HSE12s run on PtVNb14 (P4/mmm), Mo replacing Nb (Mo_Nb) (site 1 of 5), 1 in 28 finished: mean density of states in a window of roughly ±0.4 eV centred on EF = 0.908 states/eV per atom
PBEsol+DMFT run on AlFeRu2 (P4/mmm) finished: largest long-lived d-shell local moment in the paramagnetic state = 2.374 Bohr magnetons, highest instantaneous on-site magnetic moment of the d electrons = 2.663 Bohr magnetons
DFT-HSE06 run on As2Se3 (arsenic(III) selenide), 2D slab finished: electron affinity (EA) = 4.50 eV
r2SCAN+SOC run on AuCa2Sr (P4/mmm) finished: mean density of states in a window of roughly ±0.4 eV centred on EF = 0.838 states/eV per atom
r2SCAN+D3(BJ)-ATM run on Ga4W (Im-3m), neutral W-site vacancy (V_W), 40-atom cell, W-rich finished: E_form = 4.49 eV
DFT-PBEsol run on Al3Ga2O8(1 0 0) surface (C2/m), 13.5 Å film finished: E_surf = 1.05 J m-2
r2SCAN+rVV10 run on Ge2SnF8 (C2/m) finished: calculated lowest direct band-gap energy E_dir = 3.941 eV
DFT-r2SCAN run on In2Au3Pd2(0 0 1) surface (C2/m), 13.2 Å film finished: E_surf = 0.94 J m-2